RPBE//r²SCAN+rVV10 run on NH₂/NH-terminated β-Si₃N₄(0001) (6.0 and 6.0 nm⁻², respectively), reaction N-Ta(NtBu)(NEt2)2* + NH3 + NH3 → N-Ta(NtBu)(NH2)(NEt2)* + HNEt2 + NH3 (co-reactant's ligand exchange; following N-H* + Ta(NtBu)(NEt2)3 → N-Ta(NtBu)(NEt2)2* + HNEt2; the grafted Ta is bonded to one NH of the surface), periodic cell with a 1.50 nm² cross section (remark: not checked against measurements) finished: coadsorption energy of the two molecules before reaction (negative when bound) = -0.17 eV, reaction energy with reactants and products at infinite separation = -0.62 eV, E_rxn at the preferred site among those considered (non-interacting reactants to non-interacting products) = -0.56 eV, reaction energy from isolated reactants to adsorbed products (before desorption) = 0.75 eV, desorption energy of both gaseous products = -1.38 eV
transition-state theory on r²SCAN+rVV10 run on amorphous MgSiO3, reaction Mg-O + H2 → Mg-H + H-O of one molecule with one Mg-O bond, at one 2.01 Å bond picked for a low transition state, with the attacked Mg bonded to 4 O, and the leaving O to 1 Si and 3 Mg at angles of 88°, 91° and 122° to the bond (remark: not checked against measurements; a learned potential made the glass; other bonds change too; the search is unsure in glasses with a metal; rough, as the saddle's unstable mode wasn't resolved; includes a lasting rearrangement of the glass; a higher saddle may lie on the way; no tunnelling or back reaction) finished: log10 of the number of reactions per bond per second at 400 °C when equilibrated with the gas at 1 bar = -3.7, log10 of the number of reactions per bond per second at 900 °C when equilibrated with the gas at 1 bar = 0.6
B3LYP-D4/C-PCM run on Zn–S bond cleavage in Zn(OH)(H₂O)₂-SH (a cluster model of ZnS) by HF in aqueous solution, 3 additional explicit waters, etchant concentration 1 mol/L, via initial coordination of the entering group to the metal (remark: this method missed its lab check; the metal has fewer neighbors than in many solids, so may react far more easily than its film; the metal may hold too few waters; ωB97M-V's barriers on metals are below measured ones) finished: G(top) − G(bottom) at 25 °C for the two points that set the ωB97M-V barrier = 78.1 kJ/mol
hybrid DFT (HSE06) run on In_P near the Al₂O₃/InP(001) interface with In termination of the InP, 1.1 Å into the InP from interface 2, the lower cation-terminated (001) face of InP against Al2O3, at a site bonded to 4 In, Fermi level at the VBM of InP, against tetragonal In and black P (remark: one site in one model; a hybrid's energy for a metal is a doubtful reference; not checked against measurements) finished: defect formation energy in charge state -1 = 3.00 eV
r²SCAN+rVV10 run on α-quartz SiO₂(0001) with 9.7 Q2 silanols (OH groups) per nm², etch step (*O)2Si(OH)2 + HF(g) + NH3(g) → (*O)SiF(OH)2 + *OH + NH3(g) (HF breaking the Si-O back bond, with NH3 as the proton's relay), lateral cell area of 1.44 nm² (remark: this method missed its lab check on barriers; a better way to the gas may need less; a lower path may exist) finished: largest cumulative energy rise from any state to a later one on the reaction and desorption pathway = 1.86 eV
r²SCAN+rVV10 run on (111) face of germanium capped with hydrogen atoms, reaction SiCl2(g) + H* → SiHCl2* (insertion in a surface bond) at a surface Ge atom, 1.25 nm² slab cell finished: bond distance of the new Si-Ge bond in the product state = 2.39 Å, bond distance of the new Si-H bond in the product state = 1.48 Å
r²SCAN+rVV10 run on amorphous GeSe2, reaction Ge-Se + H2O → Ge-OH + H-Se of one molecule with one Ge-Se bond, at one 2.41 Å bond picked for a low transition state, with the attacked Ge bonded to 4 Se, and the leaving Se to 2 Ge at an angle of 108° to the bond (remark: barely checked against measurements; a learned potential made the glass; probably about 0.2 eV too low, to judge by coupled cluster on molecules; the highest of 2 saddles) finished: ΔE‡ (relative to the separated gas molecule and glass) = 0.22 eV, reaction barrier measured from the molecule's most stable state beside the bond = 0.68 eV
DFT (r2SCAN) run on MoSi₂ [I4/mmm, no. 139], cleavage through a sheet of C on Si sites in the (001) plane, C11b structure, 2.44 C per nm² or 1 per 4 primitive cells of the plane, charge-neutral cell, cleaved between atomic planes 1.33 Å apart, Si-terminated on both sides finished: normal traction Tn at rigid opening δ = 2.2 Å = 4.03 GPa